First-principles data

[r²SCAN+rVV10] NaAu3ZrSe4 [P-43m]: me* (DOS) = 0.10 m_e, electron effective density of states (Nc) at 300 K = 8.3e+17 per cm³, CB1–CB2 separation = 1.83 eV, hole effective mass = 0.62 m_e, mh* (DOS) = 1.3 m_e, effective valence band density of states (300 K) = 3.7e+19 per cm³
[r²SCAN] AgCeLiSe3 [P21/m, No. 11]: me* (DOS) = 25 m_e, electron effective density of states (Nc) at 300 K = 3.1e+21 per cm³, CB1–CB2 separation = 0.00 eV, hole effective mass = 0.46 m_e, mh* (DOS) = 0.57 m_e, effective valence band density of states (300 K) = 1.1e+19 per cm³
[r²SCAN+U+rVV10] NpMnNa2Cl8 [P2/m, No. 10]: me* (DOS) = 8.6 m_e, electron effective density of states (Nc) at 300 K = 6.3e+20 per cm³, gap to the next-higher conduction band in the same spin channel = 0.00 eV, absolute energy difference between the majority- and minority-spin conduction band edges = 0.57 eV, hole effective mass = 1.9 m_e, mh* (DOS) = 2.7 m_e
[r²SCAN] TiBa2OF6 [Cc, No. 9]: me* (DOS) = 25 m_e, electron effective density of states (Nc) at 300 K = 3.1e+21 per cm³, CB1–CB2 separation = 0.00 eV, hole effective mass = 2.0 m_e, mh* (DOS) = 9.5 m_e, effective valence band density of states (300 K) = 7.3e+20 per cm³
[r²SCAN] Na3B5O8S [P21/c]: me* (DOS) = 0.56 m_e, electron effective density of states (Nc) at 300 K = 1.1e+19 per cm³, CB1–CB2 separation = 0.80 eV, hole effective mass = 5.8 m_e, mh* (DOS) = 10 m_e, effective valence band density of states (300 K) = 8.4e+20 per cm³
[r²SCAN+U] MgCrSF5 [P-1]: me* (DOS) = 2.4 m_e, electron effective density of states (Nc) at 300 K = 9.1e+19 per cm³, gap to the next-higher conduction band in the same spin channel = 0.04 eV, hole effective mass = 1.3 m_e, mh* (DOS) = 5.9 m_e, effective valence band density of states (300 K) = 3.6e+20 per cm³
[r²SCAN] Zr2PuBa3O9 [P-3m1, No. 164]: me* (DOS) = 16 m_e, electron effective density of states (Nc) at 300 K = 1.7e+21 per cm³, gap to the next-higher conduction band in the same spin channel = 0.45 eV, mh* (DOS) = 16 m_e, effective valence band density of states (300 K) = 1.6e+21 per cm³, ΔE to next VB (same spin) = 0.12 eV
[r²SCAN+rVV10] CsTlY2S4 [P-6m2]: me* (DOS) = 3.0 m_e, electron effective density of states (Nc) at 300 K = 1.3e+20 per cm³, CB1–CB2 separation = 0.24 eV, hole effective mass = 0.90 m_e, mh* (DOS) = 1.1 m_e, effective valence band density of states (300 K) = 3e+19 per cm³
[r²SCAN] NbYRa2O6 [Fm-3m, No. 225]: me* (DOS) = 3.2 m_e, electron effective density of states (Nc) at 300 K = 1.4e+20 per cm³, CB1–CB2 separation = 0.00 eV, hole effective mass = 2.4 m_e, mh* (DOS) = 10 m_e, effective valence band density of states (300 K) = 8e+20 per cm³
[r²SCAN+rVV10] InCmSe2 [R-3m]: me* (DOS) = 1.8 m_e, electron effective density of states (Nc) at 300 K = 6e+19 per cm³, gap to the next-higher conduction band in the same spin channel = 0.18 eV, hole effective mass = 0.31 m_e, mh* (DOS) = 0.35 m_e, effective valence band density of states (300 K) = 5.2e+18 per cm³
[r²SCAN] CuAg3S2 [I41/amd, No. 141]: me* (DOS) = 0.35 m_e, electron effective density of states (Nc) at 300 K = 5.3e+18 per cm³, CB1–CB2 separation = 0.55 eV, hole effective mass = 0.70 m_e, mh* (DOS) = 1.1 m_e, effective valence band density of states (300 K) = 2.8e+19 per cm³
[r²SCAN] PuP2IO8 [C2/m, No. 12]: me* (DOS) = 22 m_e, electron effective density of states (Nc) at 300 K = 2.5e+21 per cm³, gap to the next-higher conduction band in the same spin channel = 1.10 eV, hole effective mass = 9.1 m_e, mh* (DOS) = 7.4 m_e, effective valence band density of states (300 K) = 5e+20 per cm³